With evGW0@r2SCAN, we obtain for In3Na3SeS5 (P31m) (pressure: 1 GPa) a computed bandgap energy of 3.25 eV. Calculations on In3ZrHf5Mg3 (P-1) with r²SCAN yield a computed bandgap energy of 0.00 eV. With r²SCAN, we obtain for Li2SrSnTe2Se2 (Fmm2) a formation energy of -1.16 eV atom⁻¹. With r²SCAN, we obtain for RhBaSi3 (I4mm) a computed bandgap energy of 0.00 eV. With LDA, we obtain for Al3PtNb2 (P6_3/mmc) a formation energy of -0.70 eV atom⁻¹. Calculations on LiZn2GaPb (I-4m2) with HSE06 (remark: doubtful: the cell is unstable against strain in DFT) yield a K0 of 41 GPa. With PBEsol, we obtain for AgPtCd2 (P4/mmm) (remark: without LO-TO splitting) a highest optical phonon frequency at Γ of 163 cm^-1. With HSE12s, we obtain for Al3PdSc2 (R-3m) a wavenumber of the lowest-lying optical phonon at the Brillouin zone centre (negative if imaginary) of 125.6 cm^-1. With PBEsol, we obtain for Cd3Al2Te6 (R3) a Debye temperature from elastic constants of 162.9 K. With HSE06, we obtain for dinickel boride (I4/mcm) (+2.4% [001] uniaxial strain) a density of states within about 0.2 eV of the Fermi energy of 0.360 states/eV per atom, a ΔE vs. the undeformed cell of 4.098 meV atom⁻¹ and a uniaxial tensile stress (negative in compression) of 6.657 GPa. With PBEsol, we obtain for SnIn4S3 (I4/mmm) a formation energy of -0.35 eV atom⁻¹. Calculations on ZnCuIrLa (R3m) with MACE-MPA-0 (machine-learned potential) yield a wavenumber of the lowest-lying optical phonon at the Brillouin zone centre (negative if imaginary) of 63.83 cm^-1.